DFT results

In5Bi3 (space group I4/mcm), external pressure of 2 GPa by DFT (PBE) -> density of states within about 0.4 eV of the Fermi energy 0.512 states/eV per atom